Simulation summary

aqueous Mo–N bond cleavage by H2O in MoO2(OH)-NHMoO2OH (oxidized Mo nitride surface cluster), extra explicit H2O: 3, medium: pure water, reaction: hydrolysis by r2SCAN-D4/SMD//B3LYP-D4 (remark: this method missed its lab check; includes the metal's uptake of water; the metal may hold too few waters; forms with a further bridge, which can be much lower, were left out) -> Gibbs free energy of association of the separated reactants into the reactant complex at 25 °C -28.0 kJ mol⁻¹, Gibbs free energy of activation for Mo–N bond cleavage at 25 °C relative to the separated reactants -21.2 kJ mol⁻¹, free energy of the product complex with respect to the isolated reactants at 25 °C -93.2 kJ mol⁻¹
isolated Re atom on substrate-free 1T-PtSe2 single layer with a cross-layer Se vacancy pair on nearest-neighbour top and bottom sites by HSE06+rVV10 on r2SCAN+rVV10 geometries (remark: not checked against measurements; may not be converged; a trap on the path costs more to leave) -> out-of-plane migration barrier through the layer from the landing site 0.98 eV
monoclinic HfO2 in P21/c, monoclinic, substitutional Y impurity at the Hf site complexed with a substitutional Al impurity at the Hf site, charge -2, atom: Al with 6 O at 1.86 to 2.12 Å, part of the defect by DFT (r2SCAN) -> ground-state Bader charge of Al 2.52 e
Ta(NtBu)(NEt2)3 adsorbed on bare hexagonal La2O3(0001), coverage 0.62 × 10¹⁴ cm⁻², molecular state by r2SCAN+rVV10 -> sum of the net atomic Bader charges over the adsorbate -0.18 e, change in vacuum level on adsorption -0.38 eV
bulk diffusion of Ti in fcc Ir by RPBE (remark: the same calculation in r2SCAN missed its lab check) -> activation energy for diffusion (including any defect formation energy) 4.15 eV
interstitial hydrogen in low-density amorphous InGaZnO4 (4.75 g/cm³), average of all samples by DD-PBE0 + transition-state theory with r2SCAN prefactors (remark: a learned potential made the glass; the activation energy is too high, to judge by measurements) -> log₁₀ D_eff (cm² s⁻¹) at 100 °C, accounting for trapping in charge state -1, with the Fermi level at the conduction-band minimum -29.8, log₁₀ D_eff (cm² s⁻¹) at 200 °C, accounting for trapping in charge state -1, with the Fermi level at the conduction-band minimum -23.8, log₁₀ D_eff (cm² s⁻¹) at 300 °C, accounting for trapping in charge state -1, with the Fermi level at the conduction-band minimum -19.8, log₁₀ D_eff (cm² s⁻¹) at 400 °C, accounting for trapping in charge state -1, with the Fermi level at the conduction-band minimum -17.1
amorphous mixed oxide of indium, gallium and zinc in the atomic proportions 5:1:6, 16 O atoms (those within 4 Å of the defect) at an O vacancy holding two H (charge 0; as two H on metals; the missing O was bonded to 1 In and 2 Zn; nearest metals Zn at 1.9 Å, In at 2.1 Å, Zn at 2.1 Å, Zn at 2.8 Å and Zn at 3.0 Å) by DFT (r2SCAN) (remark: not checked against measurements; a learned potential made the glass; includes a lasting rearrangement of the glass) -> initial-state ⟨EB(defect) − EB(no defect)⟩ for the O 1s level of the same atoms 0.02 eV
substitutional Ni–S vacancy complex, with Ni at the W site, in freestanding monolayer 2H-WS2 by dielectric-dependent range-separated hybrid r2SCAN (remark: such values missed their lab check) -> (1+/0) donor level above the valence band 0.67 eV, (1+/0) donor level below the conduction band 2.26 eV, CTL (+1/0) w.r.t. vacuum -5.76 eV, (0/1-) acceptor level above the valence band 1.90 eV, (0/1-) acceptor level below the conduction band 1.03 eV, CTL (0/-1) w.r.t. vacuum -4.53 eV
adsorbed BH2 on Me-amd-precovered (2.5 nm⁻²) Rh(111), 1.57 nm² cell, Me-amd: N,N'-dimethylacetamidinate by rev-vdW-DF2 -> smallest bond length between B of the adsorbate and Rh of the surface 2.10 Å, smallest bond length between H of the adsorbate and Rh of the surface 1.65 Å, r_max(B–H), adsorbate-internal bonds 1.45 Å
amorphous In-Ga-Zn oxide (In:Ga:Zn = 1:2:1), O atom (of a hydroxyl; neighbours Zn at 2.06 Å (which has 4 O), In at 2.20 Å (6 O), In at 2.32 Å (6 O); H at 0.983 Å; 0.98 Å from the defect) at interstitial H (charge +1; as a hydroxyl; nearest metals Zn at 2.4 Å, Ga at 2.4 Å, In at 2.6 Å, In at 2.6 Å and In at 2.7 Å), 1 eV broadening, energy scale calibrated to ZnO's measured peak by r2SCAN with half a core hole (remark: not checked against measurements; a learned potential made the glass) -> X-ray absorption cross section at the single peak of the oxygen K edge 1.48 Mb
NiCl2(10-14), ligand transfer Cl* + Hdmae → dmae* + HCl (dmae = 2-dimethylaminoethoxide), which hands dmae to a top Ni atom (originally bonded to 5 Cl), periodic surface cell, 1.44 nm² in area by transition-state theory on ωB97M-V//r2SCAN+rVV10 (remark: r2SCAN+rVV10 missed its lab check on barriers; a higher saddle may lie on the way; a lower path may exist; the barrier may be largely the molecule's release from another site) -> log10 of the rate coefficient in s⁻¹ for crossing the activation barrier from the adsorbed state, 150 °C -7.7, log10 of the rate coefficient in s⁻¹ for crossing the activation barrier from the adsorbed state, 250 °C -3.8, log10 of the rate coefficient in s⁻¹ for crossing the activation barrier from the adsorbed state, 350 °C -1.1
the second intermediate in the aqueous cleavage of the Zr-O bond of Zr(OH)3-OZr(OH)3 (a cluster model of ZrO2) by HF, 1 further explicit water, etchant at 1 mol/L, a path on which the metal first binds the new group; at this point: with the bond whole and a new group other than water on the metal by B3LYP-D4/C-PCM -> Zr(central)–O(leaving) bond length 2.201 Å, new Zr–F bond length 2.008 Å, entering group–reaction centre–leaving group bond angle 171 °
the reaction PF2* → PF* + F* on Si-terminated Mo5Si3(110) by harmonic transition-state theory on r2SCAN+rVV10//rev-vdW-DF2 (remark: the same calculation in rev-vdW-DF2 missed its lab check on barriers) -> lg(k_fwd/s⁻¹) at 200 °C 2.9, lg(k_fwd/s⁻¹) at 300 °C 4.6, lg(k_fwd/s⁻¹) at 400 °C 5.8, base-10 logarithm of the per-site reverse rate constant in s⁻¹ at 300 °C and unit coverages 4.5
Si-N bond-breaking reaction in wet etching of silicon nitride (modeled as a Si(NH2)2F-N(SiH3)2 cluster) by aqueous OH⁻ with N(CH3)4⁺, associative route in 1 M pre-associated etchant with 3 extra explicit solvent waters by r2SCAN-D4/SMD//B3LYP-D4 (remark: this method missed its lab check) -> Gibbs free energy of association of the separated reactants into the reactant complex at 25 °C 30.2 kJ mol⁻¹, Gibbs free energy of the first transition state (Si-O bond formation and H transfer) relative to the separated reactants at 25 °C 41.3 kJ mol⁻¹, free energy of the adduct intermediate relative to the isolated reactants at 25 °C -14.2 kJ mol⁻¹, G_rel of transition state 2 (H transfer and Si–N bond rupture, 25 °C, zero at the isolated reactants) 35.0 kJ mol⁻¹, free energy of the product complex with respect to the isolated reactants at 25 °C -38.3 kJ mol⁻¹
Mo(110) (clean), band of the antisymmetric Mo-O stretch of O bonded to three Mo (the lower in wavenumber of 2 such; one mode per cell) at the reacting site after the step OH* → O* + H* (earlier: OH is adsorbed alone), computational cell 1.1 nm² in area by r2SCAN+rVV10 (remark: the product may have lower forms) -> mean length of the bonds involved in the stretch 2.058 Å, Cartesian interatomic force constant along the bond 8.0 eV/Å²
the gas-phase protolysis BCl3 + CH3C(O)OH → BCl2OC(CH3)(O) + HCl by transition-state theory with Eckart tunneling on r2SCAN-D4//ωB97X-D3(BJ) (remark: the same calculation in ωB97M-V missed its lab check on rates; overstated, as the saddle lies below the reactants) -> log10 k at 100 °C (high-pressure limit, k in cm³ molecule⁻¹ s⁻¹) -10.9, log10 k at 200 °C (high-pressure limit, k in cm³ molecule⁻¹ s⁻¹) -11.7, log10 k at 300 °C (high-pressure limit, k in cm³ molecule⁻¹ s⁻¹) -12.1, log10 k at 400 °C (high-pressure limit, k in cm³ molecule⁻¹ s⁻¹) -12.4
a Si dangling bond (backed by two Si and one O) near the interface of HfO2 on Si(001), 0.4 Å into the Si from interface 1, the upper (001) face of Si against HfO2, total charge 0, reaction: Si-F + H2O → Si-OH + HF by RPBE (remark: one path at one site in one model; an end point may not be fully relaxed; more than one step, with one saddle converged; not checked against measurements) -> forward activation energy 0.57 eV, activation energy for the reverse reaction, Ea,r 0.06 eV
Ga-Zn-O in the amorphous phase (Ga:Zn at. ratio 5:1), Zn atom (bonded to 4 O; 3.71 Å from the defect) at an O vacancy holding one H (charge -1; as H on metal; the missing O was bonded to 3 Ga; nearest metals Ga at 1.9 Å, Ga at 2.0 Å, Ga at 2.5 Å, Ga at 2.9 Å and Zn at 3.0 Å) by DFT (r2SCAN) (remark: not checked against measurements; a learned potential made the glass; metals trap two of the electrons; includes a lasting rearrangement of the glass; without the cell's charged background, about 0.2 eV higher per unit of positive charge; with the core hole its sign may differ) -> Zn 1s binding energy shift without final-state effects, relative to the Zn average in the defect-free film -0.11 eV, initial-state contribution to the Zn 1s binding energy shift, referenced to the same atom with no defect present -0.01 eV
zincblende GeSi, Cr at an interstitial site, chemically ordered alloy, defect charge +1, total spin 5/2, approximate point group Td by hybrid DFT (HSE06) -> spin population summed over all Cr atoms 4.10 electrons, spin population summed over all Ge atoms 0.42 electrons, spin population summed over all Si atoms 0.48 electrons
gas-phase protolysis MoO2(acac)2 + (CH3)3CNH2 → MoO2((CH3)3CNH)(acac) + Hacac, Hacac: acetylacetone (enol), acac: acetylacetonate by ωB97M-V//ωB97X-D3(BJ) (remark: this method missed its lab check on activation energies; the saddle lies below the separated products) -> Δ‡H at 298 K (singlet PES, referenced to separated reactants) 12.3 kJ mol⁻¹
cubic zirconium carbide (ZrC) in Fm-3m, cubic, vacancy-mediated migration of Pt, Zr sublattice, paired with V_Zr, rich limits at the elemental references or the onset of spontaneous vacancy formation, other compounds not considered by PBEsol on r2SCAN geometries (remark: the same calculation in r2SCAN missed its lab check; a lower path may be missing; diffusion in real samples may be far faster) -> activation energy for diffusion including vacancy formation in the zirconium-rich limit 10.49 eV, activation energy for diffusion including vacancy formation in the carbon-rich limit 9.52 eV
single sodium adatom supported on monolayer ZrS2 in the 1T phase by transition-state theory on PBEsol with r2SCAN+rVV10's prefactor (remark: the same calculation in r2SCAN+rVV10 missed its lab check on barriers) -> hopping rate per path in the easiest direction at 25 °C 1.5e+10 s⁻¹, hopping rate per path in the easiest direction at 100 °C 4.3e+10 s⁻¹, hopping rate per path in the easiest direction at 250 °C 1.4e+11 s⁻¹
gas-phase ligand exchange Ni(CH2CHCH2)Cp + SiF4 → NiCpF + SiF3CH2CHCH2 by transition-state theory with Eckart tunneling on PBE0-D3(BJ)//ωB97X-D3(BJ) (remark: not checked against measurements; needs a change of spin, so may be far slower; another path, which needs no crossing of spins, may set the rate) -> log10 of the triplet-channel high-pressure limiting rate coefficient in cm³ molecule⁻¹ s⁻¹ at 100 °C -26.8, log10 of the triplet-channel high-pressure limiting rate coefficient in cm³ molecule⁻¹ s⁻¹ at 200 °C -24.0, log10 of the triplet-channel high-pressure limiting rate coefficient in cm³ molecule⁻¹ s⁻¹ at 300 °C -22.2, log10 of the triplet-channel high-pressure limiting rate coefficient in cm³ molecule⁻¹ s⁻¹ at 400 °C -20.9
rutile GeO2, substitutional Ni impurity at the Ge site, total magnetization (μB): 0 for q = 0, 1 for q = -1 by hybrid DFT (HSE06) (remark: such energies were too low in their lab check) -> photon energy of vertical emission on electron capture at charge 0, if radiative 1.61 eV, optical ionization energy (vertical) for electron detrapping from charge -1 3.55 eV, vertical emission energy for radiative hole capture at charge state -1 0.22 eV, vertical photoionization energy for hole emission from charge state 0 2.16 eV
Si4O5N2 on Si(001), O atom (bonded to 2 Si at 1.62 Å with an angle of 175°; 4.9 Å from the defect's centre; 0.5 Å into the amorphous Si4O5N2 from the interface) at an O vacancy (charge 0; 4.7 Å into the amorphous Si4O5N2 from the interface) in a stack by PBEsol ΔSCF on HSE06 geometries (remark: atoms' shifts narrowly missed their lab check; one small model of the interface) -> O 1s binding energy shift relative to the average inside the defect-free amorphous Si4O5N2 -0.69 eV, O 1s initial-state shift with respect to the average binding energy in the interior of the amorphous Si4O5N2 without the defect -0.02 eV, total minus initial-state O 1s BE shift, both measured from the mean line inside the amorphous Si4O5N2 with the defect absent -0.67 eV
amorphous HfO2 film with W(110) top and bottom electrodes and 6.2 × 10¹⁴ cm⁻² of extra oxygen, W atom (bonded to 3 O at 2.07 to 2.29 Å and 6 W at 2.71 to 3.31 Å; bonded to the added O; in the electrode's outer plane) at interstitial O (1.3 Å outside the electrode's outer plane) in a stack by LAK ΔSCF on r2SCAN geometries (remark: atoms' shifts narrowly missed their lab check; one small model of the interface; the stack has a lower, rebuilt form; includes a wider rearrangement of the stack) -> W 4f7/2 XPS peak position in binding energy (EF = 0, calibrated to one measured peak) 31.84 eV, W 4f core-level shift relative to the mean binding energy inside the defect-free electrode 0.69 eV
bare CoSi2(111), ending in a Si-Co-Si trilayer, ordered monolayer of the amine C10H6F17N (R-NH2 → RNH2*, R = 1H,1H,2H,2H-perfluorodecyl) by r2SCAN+rVV10 on rev-vdW-DF2 geometries (remark: this kind of calculation missed its lab check) -> most stable coverage by energy per molecule (among 2.34, 2.73 and 3.28) 2.34 molecules/nm²
tungsten substituting for zinc near the interface of amorphous Al2O3 on amorphous InGaZn4O7, in the amorphous Al2O3, 0.0 Å away from interface 1 by HISS (remark: one site in one model; one charge is only metastable; the same calculation in HSE06 missed its lab check) -> ε(+2/+1) − E_VBM, a-InGaZn4O7 3.87 eV, ε(+1/0) − E_VBM, a-InGaZn4O7 3.84 eV
Ru in P63/mmc, hexagonal, ordered substitutional alloy with Pb occupying 1/16 of the Ru sites, neutral Ru15Pb supercell, space group P-6m2, uniaxial tension along [0001], all other stress components relaxed by DFT (r2SCAN) (remark: run without spin, though a magnetic state lies lower at the highest stress) -> true stress at 1% tensile strain 4.42 GPa, true stress at 2.5% tensile strain 10.6 GPa, true stress at 5% tensile strain 19.2 GPa, true stress at 7.5% tensile strain 25.6 GPa, true stress at 8.8% tensile strain 27.4 GPa, true stress at 10% tensile strain 28.0 GPa
the aqueous cleavage of the Ge-Ge bond of Ge(GeH3)2(OH)-GeH3 (a cluster model of germanium) by NH2O⁻, 3 further explicit waters, etchant at 1 mol/L, associative path by ωB97M-V/C-PCM//B3LYP-D4 (remark: this method missed its lab check) -> Gibbs free energy of association of the separated reactants into the reactant complex at 25 °C -4.5 kJ mol⁻¹, Gibbs free energy of the first transition state (Ge-O bond formation and H transfer) relative to the separated reactants at 25 °C 18.0 kJ mol⁻¹, relative free energy ΔG of the adduct IM1 at 25 °C (separated reactants taken as zero) 9.2 kJ mol⁻¹, second-intermediate free energy referenced to the free reactants (bond broken, entering group bonded to the centre, 25 °C) 40.0 kJ mol⁻¹, Gibbs free energy of TS3 (H transfer) relative to the separated reactants at 25 °C 65.7 kJ mol⁻¹, free energy of the product complex with respect to the isolated reactants at 25 °C 6.1 kJ mol⁻¹
outward diffusion of H at the Si-terminated C49-TiSi2(021) surface, axes a < c < b, the most weakly bound atom of an adsorbed layer of 9.8 H atoms/nm² (8 per cell), with the others left on the surface, from its most stable site up to 2.37 Å deep to that on the surface by r2SCAN+rVV10 on rescaled rev-vdW-DF2 geometries (remark: not checked against measurements; the real surface would probably be partly covered by its own adatoms; metastable, as a structure with another adatom moved lies lower; not the effective barrier, as the route passes a lower minimum that would trap the atom) -> transition-state energy relative to the initial state, excluding zero-point energy 0.06 eV
2H-MoTe2 (P63/mmc) with 6.25% of the Te atoms replaced by N (1.6×10²¹ cm⁻³), layered bulk, neutral dopants in a periodic supercell, undoped r2SCAN+rVV10 lattice parameters, without SOC by LAK on r2SCAN+rVV10 geometries (remark: not checked against measurements) -> height of the K conduction valley above the conduction band minimum, undoped host 0.172 eV, E_VBM − Ev(K) in the undoped host 0.025 eV